Calculated properties

When Sc on Hf's site in HfSiO4 (I41/amd) (charge 0, spin 1/2, about C1 symmetry, nucleus: O with 1 Si at 1.65 Å and 2 Hf at 2.18 to 2.27 Å, 2.45 Å from the atom with the most spin) is calculated with DD-PBE0 on HSE06 geometries (remark: a lower, rearranged state exists), the isotropic ¹⁷O hyperfine coupling a is -32.2 MHz, the axial ¹⁷O hyperfine coupling b (A∥ = a + 2b) is -32.6 MHz, the quadrupole coupling eQVzz/h of ¹⁷O is 2.94 MHz and the net spin on the atom (in its Voronoi cell) is 0.191 electrons. When a Ga atom (bonded to 4 O; 3.40 Å from the defect) at interstitial H (charge -1; as a hydroxyl; nearest metals Zn at 2.4 Å, Zn at 2.4 Å, Zn at 2.7 Å, Zn at 2.9 Å and Ga at 3.3 Å) in amorphous Ga-Zn mixed oxide with a molar Ga-to-Zn ratio of 1:2 is calculated with DFT-r2SCAN (remark: not checked against measurements; a learned potential made the glass; metals trap two of the electrons, and in HSE06 such forms are almost never as stable as charge +1; includes a lasting rearrangement of the glass; without the cell's charged background, about 0.2 eV higher per unit of positive charge; with the core hole its sign may differ), the initial-state Ga 1s binding-energy shift (relative to its element's mean in the defect-free film) is -0.40 eV and the initial-state Ga 1s binding-energy shift (relative to the same atom without the defect) is -0.04 eV. When SnS2 (tin disulfide) (P-3m1, no. 164) (1T, uniaxial stress, tensile along [2-1-10], other stress components fully relaxed) is calculated with r2SCAN+rVV10 (remark: past the first instability in r2SCAN+rVV10), the true tensile stress (at 32.5% tensile strain) is 12.2 GPa and the true tensile stress (at 35% tensile strain) is 12.0 GPa. We ran DFT-r2SCAN on an indium-for-carbon substitution (InC) in Mo2C (dimolybdenum carbide) (Pbcn, no. 60) (rich limits from the elemental reference phases or the onset of spontaneous vacancy formation, neglecting secondary compound phases) (remark: not checked against measurements) and found that its solution energy (Mo-rich, In from bulk In) is 7.17 eV and its solution energy (C-rich, In from bulk In) is 7.67 eV. We ran TASK on r2SCAN geometries on BN in the cubic F-43m structure with 3.12% of the B atoms replaced by Zn (2.7×10²¹ cm⁻³) (periodically doped with neutral impurities, r2SCAN cell parameters from before doping, excluding SOC) (remark: not checked against measurements; its carriers are neither clearly free nor bound; the valence band edge is ill-defined) and found that its calculated mean energy of the minority-spin impurity band in the gap (above the valence band edge) is 0.28 eV, its calculated bottom of the minority-spin impurity band in the gap (above the valence band edge) is 0.13 eV, its calculated top of the minority-spin impurity band in the gap (above the valence band edge) is 0.51 eV, its filling of the minority-spin impurity band in the gap is 54 %, its share on Zn of the minority-spin impurity band in the gap is 18 % and its share on Zn's neighbors of the minority-spin impurity band in the gap is 37 %. We ran PBEsol on r2SCAN geometries on substitutional Ta on the Ir sublattice at an anti-phase boundary on (110) in IrAl (Pm-3m, no. 221) (R = 1/2[1-11], after in-plane sliding away from the ideal structure) (remark: not checked against measurements; the guest's magnetic state differs between sites) and found that its segregation energy (on the site nearest the fault plane, negative if bound) is -1.194 eV. We ran DFT-HSE06 on Be on Si's site next to Sc on Si's site in 4H-SiC (P63mc) (4H polytype, charge 0, spin 1/2, on the quasi-cubic site of Si and the quasi-cubic site of Si, about C1 symmetry) and found that its net spin on all the Be atoms is 0.12 electrons, its net spin on all the C atoms is 0.71 electrons, its net spin on all the Sc atoms is 0.03 electrons and its net spin on all the Si atoms is 0.14 electrons. When a rhenium-for-gallium substitution (ReGa) in GaN (gallium nitride) (charge +3, spin 1/2, about Cs symmetry, nucleus: N with 1 Re at 1.87 Å and 3 Ga at 2.05 to 2.11 Å, 1.87 Å from the atom with the most spin, mean of 2 alike) is calculated with r2SCAN on HSE06 geometries (remark: in a test radical the isotropic part was over 25% off the all-electron value), the isotropic ¹⁴N hyperfine coupling a is 1.00 MHz and the axial ¹⁴N hyperfine coupling b (A∥ = a + 2b) is 3.08 MHz. We ran HISS on a Ga dangling bond back-bonded to three N atoms near the Al2O3/Al0.25Ga0.75N(0001) interface (0.9 Å into the Al0.25Ga0.75N from interface 1, the Ga face, (0001), of Al0.25Ga0.75N against Al2O3, total charge 0, reaction: Ga-H → bare Ga + H on a nearby anion) (remark: one path at one site in one model; not checked against measurements) and found that its forward barrier is 2.69 eV, its reverse barrier is 0.84 eV and its reaction energy (final less initial state) is 1.85 eV. We ran DFT-HSE06 on a nitrogen interstitial defect (N_i) in InGaZnO4 (IGZO) (P2/m, no. 10) (spin-1/2 centre with charge 0 and pseudo-Cs symmetry, Ga/Zn row-ordered structure) and found that its net spin on all the Ga atoms is 0.00 electrons, its net spin on all the In atoms is 0.01 electrons, its net spin on all the N atoms is 0.75 electrons, its net spin on all the O atoms is 0.23 electrons and its net spin on all the Zn atoms is 0.00 electrons. We ran DFT-HSE06 on C on O's site in monoclinic ZrO2 (P21/c) (on the O site with 3 Zr neighbours at a mean 2.09 Å, net spin 1 μB at charge +5 and 0 μB at charge +4, in a metastable form at charge +5) (remark: it has rearranged away from the named sites; one charge is never the lowest (negative U); one vibration describes it poorly; such values missed their lab check) and found that its Huang Rhys factor (charge +5, from the geometry of charge +4) is 24, its effective phonon energy (charge +5, along the +5/+4 configuration coordinate) is 82 meV, its Huang Rhys factor (charge +4, from the geometry of charge +5) is 37, its effective phonon energy (charge +4, along the +5/+4 configuration coordinate) is 44 meV and its emission width at 0 K (electron capture at charge +5) is 0.45 eV. We ran transition-state theory on r2SCAN+rVV10 on an isolated W adatom on Al(111) with 25% Ru in the top layer (remark: not checked against measurements; the adatom is metastable, as it's lower once it enters or rearranges the surface; the adatom is partly embedded, or the surface buckles under it; functionals disagree on its spin; the added element's arrangement is assumed) and found that its rate per path of hopping in the easiest direction (25 °C) is 2.6e-32 s⁻¹, its rate per path of hopping in the easiest direction (100 °C) is 2.2e-23 s⁻¹, its rate per path of hopping in the easiest direction (250 °C) is 3.1e-13 s⁻¹ and its rate per path of hopping in the easiest direction (400 °C) is 1.3e-07 s⁻¹. We ran r2SCAN+rVV10 on CH4 adsorbed on GaAs(110), with one OH on each top Ga and one H on each top As (coverage 0.74 per nm², intact) (remark: the surface is metastable, as it has a lower form) and found that its net Bader charge on the adsorbate is 0.00 e and its vacuum level shift on adsorption is -0.07 eV. When a C atom (bonded to H, 2 C and Ru; one of 5 alike) of intact adsorbed RuCpEt(CO)2 on monoclinic HfO2(-111) hydroxylated to 2.3 bridged and 2.3 terminal OH groups/nm² (adsorption density 0.76 nm⁻²) is calculated with r2SCAN ΔSCF on r2SCAN+rVV10 geometries (remark: not checked against measurements), the core-level C 1s binding-energy shift (relative to C bonded to H, 2 C and Ru in gaseous RuCpEt(CO)2) is -0.28 eV, the initial-state part of the C 1s shift (relative to C bonded to H, 2 C and Ru in gaseous RuCpEt(CO)2) is 0.59 eV and the final-state (screening) part of the C 1s shift (relative to C bonded to H, 2 C and Ru in gaseous RuCpEt(CO)2) is -0.87 eV. We ran r2SCAN on HSE06 geometries on a technetium-for-magnesium substitution (TcMg) in MgO (magnesium oxide) (charge +2, spin 3/2, about Oh symmetry, nucleus: Tc with 6 O at 2.02 Å, part of the defect and with the most spin) (remark: not checked against measurements) and found that its quadrupole coupling eQVzz/h of ⁹⁹Tc is 0.00 MHz. When O2 adsorbed on bare zinc-blende ZnS(110) (coverage 0.82 per nm², intact) is calculated with ωB97M-V//r2SCAN+rVV10 (remark: the same calculation in r2SCAN+rVV10 missed its lab check), the adsorption energy (negative if bound) is -0.17 eV.